DFT results

Formula; Functional; ΔHf [eV per atom]
6H-perovskite Ba3InRu2O9; r²SCAN; -2.16